Computed values

NbSi2 (P6222), C40-type, sheared along [01-10] on the (0001) plane, remaining stresses relaxed to zero | r²SCAN | stiffness of the softest long-wavelength acoustic mode at a shear strain of 19.7%: 33.1 GPa
MgF2 (P42/mnm), rutile-type, [001] uniaxial tension, all other stress components relaxed | r²SCAN (remark: past the first instability in r2SCAN) | stiffness of the softest long-wavelength acoustic mode at a tensile strain of 20%: 10.4 GPa | stiffness of the softest long-wavelength acoustic mode at a tensile strain of 22.5%: -9.9 GPa | stiffness of the softest long-wavelength acoustic mode at a tensile strain of 25%: -44.0 GPa
CeO2 (Fm-3m), fluorite structure, (001)[100] shear, other stress components relaxed | r²SCAN | stiffness of the softest long-wavelength acoustic mode at a shear strain of 24.5%: 20.2 GPa
Si (P63/mmc), hexagonal-diamond structure, in shear on (10-10) along [-12-10], other stresses relaxed | r²SCAN | stiffness of the softest long-wavelength acoustic mode at a shear strain of 21%: 10.7 GPa
HfO2 (Pca21), polar orthorhombic cell, lattice parameters b < c < a, [100] uniaxial tension, remaining stresses fully relaxed | r²SCAN | stiffness of the softest long-wavelength acoustic mode at a tensile strain of 4.4%: 49.0 GPa